{"compound": "TlBi3O4Br4", "space_group": "Amm2", "method": "HSE06", "calculated bandgap [eV]": 1.95}